| Formula | Case | Functional | Remark | ΔE_vac relative to the adsorbate-free surface [eV] |
|---|---|---|---|---|
| α-cristobalite SiO2(101) with 2.4 OSiMe3 and 2.4 OH per nm² | reacted BCl3 (split into CH3BCl2 (with CH3 from the slab, with no bond to the surface) and Cl (on Si)), coverage 0.61 per nm² | r2SCAN on r2SCAN+rVV10 geometries | one of several forms of this termination; other products may be lower | 0.40 |